Calculated properties

1. Ca2MnFe2O8 in C2: r2SCAN+U density 4.08 g/cm³, energy above competing phases 38 meV/atom
2. NaC$_{4}$ in Cmcm, no spin: r2SCAN+rVV10 density 2.27 g/cm³, cohesive energy 6.32 eV/atom, states at Fermi level 0.231 per eV per atom
3. SrMg2As2 in P-3m1, no spin: r²SCAN density 3.80 g/cm³, cohesive energy 3.35 eV/atom
4. RbFe(S2O3)2 in C2/m: r2SCAN+U density 2.85 g/cm³, energy above competing phases 150 meV/atom
5. La3Pt3Bi4 in I-43d: r²SCAN density 11.41 g/cm³, energy above competing phases 27 meV/atom, cohesive energy 4.82 eV/atom, states at Fermi level 0.79 per eV per atom
6. Mn$_{4}$AgF$_{12}$ in Im-3m: GGA-PBE density 3.74 g/cm³, cohesive energy 4.16 eV/atom, states at Fermi level 0.16 per eV per atom
7. LiCo2CrO4 in P1: r2SCAN+U density 5.44 g/cm³, energy above competing phases 30 meV/atom
8. ThSiN3 in P21/c: r²SCAN density 8.21 g/cm³, energy above competing phases 162 meV/atom, cohesive energy 6.29 eV/atom
9. KInP2 in P-421m: r2SCAN+rVV10 density 3.02 g/cm³, cohesive energy 3.07 eV/atom
10. Cd$_{2}$HgI$_{6}$ in F222: GGA-PBE density 2.65 g/cm³, energy above competing phases 16 meV/atom, cohesive energy 1.56 eV/atom
11. Li2S in P-62m: r²SCAN density 1.78 g/cm³, cohesive energy 3.47 eV/atom; vs experimental value: Li2S (Fm-3m): cohesive energy = 3.59 eV per atom (heats of formation); Li2S (phase not stated): density = 1.68 g/cm³ (described as amorphous)
12. Bi$_{3}$PbPt$_{3}$La$_{3}$ in R3c: r²SCAN density 11.38 g/cm³, cohesive energy 4.84 eV/atom, states at Fermi level 0.681 per eV per atom
13. NH$_{4}$IO$_{3}$ in R3m: r2SCAN+D4 density 3.42 g/cm³, energy above competing phases 247 meV/atom; vs experimental value: NH4IO3 (Pna21): density = 3.42 g/cm³ (298 K)
14. VNbS$_{4}$ in Pm: r2SCAN+rVV10 density 4.01 g/cm³, energy above competing phases 39 meV/atom, cohesive energy 5.13 eV/atom
15. Cs$_{3}$NiO$_{6}$ in P-1: r2SCAN+U density 4.06 g/cm³, energy above competing phases 23 meV/atom
16. Nb$_{3}$N in R-3c: r²SCAN density 8.16 g/cm³, energy above competing phases 73 meV/atom, cohesive energy 6.74 eV/atom, states at Fermi level 0.68 per eV per atom
17. cubic BaF2 in Fm-3m: GGA-PBE density 4.78 g/cm³, energy above competing phases -1329 meV/atom, cohesive energy 5.29 eV/atom; vs experimental value: density = 4.89 g/cm³ (fluorite, single crystal), cohesive energy = 366.7 kcal/mol
18. AlAgTl$_{2}$F$_{6}$ in Fm-3m: r²SCAN density 7.15 g/cm³, energy above competing phases -19 meV/atom, cohesive energy 4.19 eV/atom
19. AuTaCl7 in P1: r²SCAN density 3.86 g/cm³, energy above competing phases 14 meV/atom, cohesive energy 3.46 eV/atom
20. RhTcSrSi$_{2}$ in P4/nmm, no spin: r²SCAN density 6.26 g/cm³, cohesive energy 5.26 eV/atom, states at Fermi level 0.675 per eV per atom
21. α-Bi$_{2}$O$_{3}$ in P2$_{1}$/c, no spin: r²SCAN density 9.27 g/cm³, cohesive energy 3.90 eV/atom; vs experimental value: Bi2O3 (monoclinic, P21/c): cohesive energy = 3.573 eV per atom (0 K); Bi2O3 (α (bismite), P21/c): density = 9.37 g/cm³ (calculated from unit cell, X-ray density)
22. S$_{2}$O$_{3}$Br$_{3}$ in P1: r2SCAN+D4 density 2.74 g/cm³
23. VCs$_{3}$O$_{4}$ in Fmm2, no spin: r2SCAN+U density 4.56 g/cm³
24. Ni$_{2}$MgCl$_{6}$ in Fdd2: GGA-PBE density 3.04 g/cm³, cohesive energy 3.18 eV/atom